Simulation summary

r2SCAN+rVV10 run on AlMe3 adsorbed on Si(100)-(2×1), with one F on each dimer atom, coverage 0.85 per nm², intact (remark: at best metastable, as a reacted form is lower in r2SCAN+rVV10) finished: shortest Al-F bond length between adsorbate and surface = 2.07 Å, largest-magnitude change in Al-C bond length on adsorption (signed) = 0.015 Å, largest-magnitude change in C-H bond length on adsorption (signed) = 0.010 Å